DFT results

SnGe3 (Cmcm) | r2SCAN | volume 26 Å^3/atom